Crystal & Symmetry & Theory & V/N [Å³/atom] \\
\hline
YSc$_{3}$Te$_{8}$ & C2 & PBEsol & 27 \\
Ti$_{3}$Ni$_{5}$ & P4/mmm & r2SCAN+rVV10 & 12 \\